compound, system, functional, shortest bond from adsorbate N to surface Al [Å]
SiH3(NMe2) on the adsorbate-free Al(111) surface, "not dissociated, surface concentration 0.91E14 cm-2", rev-vdW-DF2, 2.23